Computed values

Within LAK on r2SCAN geometries, a Zn atom (neighbours O at 1.87, 1.92, 2.16 and 2.20 Å; nearest metal Zn at 2.84 Å; 4.93 Å from the defect) at an O vacancy (charge +1; the missing O was bonded to 4 Zn; nearest metals Zn at 1.6 Å, Zn at 2.1 Å, Zn at 2.7 Å, Zn at 2.7 Å and Ga at 3.2 Å) in amorphous Ga-Zn oxide (Ga:Zn = 1:5) (remark: a learned potential made the glass; this form is never the stable one in HSE06) is found to have a net s spin on the atom (in its PAW sphere) of 0.002 electrons, a net p spin on the atom (in its PAW sphere) of 0.002 electrons and a net d spin on the atom (in its PAW sphere) of 0.002 electrons.

planar-constrained hexagonal h-GaN with 8.33% of the cations replaced by Y (on a wurtzite-phase (0001) template at +2% epitaxial strain, single quasirandom Ga44Y4N48 supercell) was studied in DFT-LDA (remark: not checked against measurements), where its energy relative to the wurtzite film equals 411.0 meV per formula unit.

Within DD-r2SCAN, a hydrogen interstitial neighboring a hydrogen interstitial in cuprite (dicopper oxide) (lowest-energy structure taken separately for each charge) (remark: not checked against measurements) is found to have a relaxation volume (charge 0) of 9.3 Å³, a slope of the formation energy with tensile biaxial strain in the (001) plane (charge 0, minimum over orientations) of -42 meV/%, a slope of the formation energy with tensile biaxial strain in the (001) plane (charge 0, maximum over orientations) of 19 meV/%, a slope of the formation energy with tensile strain under uniaxial stress along [110] (charge 0, minimum over orientations) of -56 meV/% and a slope of the formation energy with tensile strain under uniaxial stress along [110] (charge 0, maximum over orientations) of 33 meV/%.

one Ca atom on free-standing monolayer h-BN with a six-atom hole (one ring) whose 6 rim atoms each carry one H was studied in HSE06+rVV10 on r2SCAN+rVV10 geometries (remark: not checked against measurements), where its barrier to pass through the sheet from where it lands equals 1.85 eV.

the gas-phase dissociative electron attachment e⁻ + SiH(OMe)2 → SiH(OMe) + OCH3⁻ was studied in B2GP-PLYP-D3(BJ)//ωB97X-D3(BJ) (remark: not checked against measurements), where its thermochemical threshold energy at 0 K equals 1.89 eV.

an isolated pair of neutral Ni and Kr atoms (lowest electronic state found, relative to the separate atoms) was studied in scalar-relativistic CCSD(T) (remark: not checked against measurements), where its interaction energy (0.35 Å apart) equals 4489.1 eV, its interaction energy (0.4 Å apart) equals 3088.4 eV, its interaction energy (0.45 Å apart) equals 2215.6 eV, its interaction energy (0.5 Å apart) equals 1621.4 eV, its interaction energy (0.6 Å apart) equals 903.8 eV and its interaction energy (0.7 Å apart) equals 528.7 eV.

Within harmonic transition-state theory on optB88-vdW//rev-vdW-DF2, SiCl2* → SiCl* + Cl* on the Si-terminated tetragonal WSi2(112) surface (remark: the same calculation in rev-vdW-DF2 missed its lab check on barriers) is found to have a log10 of the forward rate constant in s⁻¹ (200 °C) of 9.1, a log10 of the forward rate constant in s⁻¹ (300 °C) of 9.7, a log10 of the forward rate constant in s⁻¹ (400 °C) of 10.1, a log10 of the backward rate constant in s⁻¹ (300 °C, per site at unit coverages) of 7.4 and a log10 of the reaction probability per collision from the gas (300 °C) of 0.0.

Within HSE06 on r2SCAN geometries, an O atom (bonded to 3 Ga; 3.15 Å from the defect) at an O vacancy (charge +2; the missing O was bonded to 3 Ga; nearest metals Ga at 2.2 Å, Ga at 2.2 Å, Ga at 2.8 Å, Ga at 3.3 Å and Zn at 3.4 Å) in non-crystalline Ga-Zn oxide of metal composition Ga:Zn = 2:1 (remark: such values missed their lab check; a learned potential made the glass; includes a lasting rearrangement of the glass; the sign means little, as η is near 1) is found to have a quadrupole coupling C_Q of ¹⁷O of 4.87 MHz.

the gas-phase dissociative ionization e⁻ + RhCp(CO)(PH3) → Rh(CO)(PH3)⁺ + Cp + 2 e⁻ was studied in ωB97M-V//ωB97X-D3(BJ) (remark: not checked against measurements; a ground state's spin is unsure), where its thermochemical threshold energy at 0 K equals 10.48 eV.

Within HSE06-D3(BJ)//r2SCAN+rVV10, the reaction 2 Sb (top layer) → Sb2(g) + a dimer vacancy (desorption of a group V dimer) at the two atoms of one dimer (bare Sb and bare Sb) on clean Si(001)-2×1, strained by +3.0% in its plane, with its top layer of Sb (2.51 nm² cell) (remark: not checked against measurements; for the first to leave a perfect terrace) is found to have a reaction energy (to the separated products) of 6.66 eV.

The etch step (*O)2SiF(OH) + HF(g) + NH3(g) → (*O)2SiF2 + H2O(g) + NH3(g) (HF replacing OH, with NH3 as the proton's relay) on hydroxylated α-quartz SiO2(0001) (9.7 geminal silanols/nm²) (lateral cell size: 1.44 nm²) was studied in RPBE//r2SCAN+rVV10 (remark: not checked against measurements; a lower adsorbed state, with the proton already passed, may exist; a proton is already shared or passed in the adsorbed state), where its co-adsorption energy of both molecules before reaction (negative if bound) equals -0.60 eV.

the aqueous conversion of [La(H2O)9]³⁺ (tricapped trigonal prismatic, singlet) to [La(H2O)10]³⁺ (bicapped square antiprismatic, singlet) (water gained or lost referenced to the liquid) was studied in r2SCAN-D4/SMD//B3LYP-D4 with no outer waters (remark: not checked against measurements), where its standard Gibbs energy change at 25 °C equals 25.0 kJ/mol.

A cobalt interstitial in baddeleyite-type hafnium dioxide (overall spin moment 2 μB when the defect charge is +3, 1 μB when it is +2) was studied in HSE (remark: such values missed their lab check), where its relaxation energy (charge +3, from the geometry of charge +2) equals 0.86 eV, its Huang Rhys factor (charge +3, from the geometry of charge +2) equals 19, its effective phonon energy (charge +3, along the +3/+2 configuration coordinate) equals 38 meV, its relaxation energy (charge +2, from the geometry of charge +3) equals 0.88 eV, its Huang Rhys factor (charge +2, from the geometry of charge +3) equals 19 and its effective phonon energy (charge +2, along the +3/+2 configuration coordinate) equals 38 meV.

An O atom (bonded to 1 In, 1 Ga and 1 Zn at 1.84 to 2.13 Å) in amorphous In-Ga-Zn oxide (In:Ga:Zn = 4:2:3) (defect-free, quenched sample 3) was studied in LAK on r2SCAN geometries (remark: such values missed their lab check; a learned potential made the glass), where its quadrupole coupling C_Q of ¹⁷O equals 4.08 MHz.

the gas-phase reaction Y(OEt)3 → YH(OEt)2 + MeCHO was studied in ωB97M-V//PBE0-D3(BJ) (remark: not checked against measurements; the saddle lies below the separated products), where its activation enthalpy at 298 K (one step) equals 140.2 kJ/mol, its Gibbs energy of activation at 298 K and 1 bar (one step) equals 145 kJ/mol, its Gibbs energy of activation at 500 K and 1 bar (one step) equals 148 kJ/mol and its Gibbs energy of activation at 700 K and 1 bar (one step) equals 151 kJ/mol.

a single Cu adatom on Ru(0001) with Co in a quarter of its top layer was studied in GGA-PBEsol (remark: the added element's arrangement is assumed), where its distance to the nearest Ru atom (at the easiest hop's saddle) equals 2.42 Å, its height above the clean surface's outermost atom (at the easiest hop's saddle) equals 1.97 Å, its Bader charge (at the easiest hop's saddle) equals 0.06 e and its magnitude of its Hirshfeld spin moment (at the easiest hop's saddle) equals 0.01 μB.